Computed values

crystal	space group	system	theory	remark	result
Zr2PtS2Se4	P3m1	-	rev-vdW-DF2	doubtful: it includes the strain energy of another functional's geometry	E_f -1.1 eV per atom
La2S2HF	P-6m2	at the lattice parameters of La2Se2HF	HSE06	-	theoretical smallest direct gap 3.410 eV; direction-averaged hole mass mh (harmonic mean) 0.970 m₀; polycrystalline shear modulus in the Voigt-Reuss-Hill approximation 37.18 GPa; Young's modulus E in the Hill approximation 93.11 GPa; elastic constant C11 133.9 GPa; elastic constant C12 64.82 GPa
Ta2CrFe	Pm-3m	-	r²SCAN	-	atomic volume 14 A^3/atom
SrSbO3	C2/m	-	PBEsol	-	theoretical smallest direct gap 1.652 eV